Crystal; Case; Theory; Remark; Density of states at the Fermi level in cation plane 1 [per eV per cation]; Density of states at the Fermi level in cation plane 2 [per eV per cation]; Density of states at the Fermi level in cation plane 3 [per eV per cation]; Density of states at the Fermi level in cation plane 4 [per eV per cation]; Density of states at the Fermi level in cation plane 5 [per eV per cation]; Density of states at the Fermi level in cation plane 6 [per eV per cation]
wurtzite-type Al0.67Sc0.33N(0001) capacitor with N-terminated TiN(111) electrodes at zero bias; 8 cation planes thick, ordered alloy with zigzag chains of the rarer cation, rock-salt TiN strained to fit the film, abrupt single-domain model, planes counted from the interface that the polarization points away from; r2SCAN+rVV10; "not checked against measurements; the electrode is strained by up to 5.6%"; 0.0099; 0.0019; 0.00024; 5.4e-05; 6.5e-05; 0.00018
short-circuited Pd/KNbO3/Pd heterostructure (tetragonal P4mm film, all layers (001)-oriented); 16 cation planes thick, ending in NbO2 below and KO above, fcc Pd strained to fit the film, abrupt single-domain model, polarized toward the top interface, planes counted from the interface that the polarization points away from; r2SCAN+rVV10; not checked against measurements; 0.079; 0.0052; 0.0060; 0.00010; 0.00036; 3.7e-06